{"formula": "orthorhombic InPO4(001) covered by cubic GaP(110), fit 3", "xc": "r2SCAN+rVV10", "interface dipole (ID) [eV]": 0.344}